At the transition-state theory on rev-vdW-DF2//r2SCAN+rVV10 level, (dimethylamino)trimethylsilane adsorbed on surface-hydroxylated (-111)-oriented monoclinic HfO2 carrying 2.3 terminally bound and 2.3 bridged OH per nm² (10 Pa gas pressure, 1.31 nm² cell) (remark: not checked against measurements) shows a log10(equilibrium coverage) of the molecularly adsorbed species at 250 °C, as a fraction of sites and with reactions neglected of -7.5. At the transition-state theory on rev-vdW-DF2//r2SCAN+rVV10 level, bis(ethylbenzene)molybdenum adsorbed on a full inhibitor layer of butanethiol (bound by BuSH → C4H9S* + ½ H2; 5.6 per nm²), less one molecule per cell, on TiN(100) (clean surface) (10 Pa gas pressure, 1.78 nm² cell) (remark: not checked against measurements; a structure isn't fully relaxed; its electronic state is in doubt; the reference layer relaxed to a lower form; with estimated vibrations) shows a log10(equilibrium coverage) of the molecularly adsorbed species at 250 °C, as a fraction of sites and with reactions neglected of -9.2. At the transition-state theory on rev-vdW-DF2//r2SCAN+rVV10 level, HfI4 adsorbed on bare TiSi2(001) in the C54 phase (10 Pa gas pressure, 1.57 nm² cell) (remark: not checked against measurements; the slab has a lower form) shows a log10(equilibrium coverage) of the molecularly adsorbed species at 250 °C, as a fraction of sites and with reactions neglected of 0.0. At the transition-state theory on r2SCAN+rVV10 level, pyridine adsorbed on hydroxylated m-ZrO2(-111) surface (4.5 bridging OH/nm²) (10 Pa gas pressure, 1.33 nm² cell) (remark: not checked against measurements; includes a rearrangement of the surface) shows a log10(equilibrium coverage) of the molecularly adsorbed species at 250 °C, as a fraction of sites and with reactions neglected of -1.8.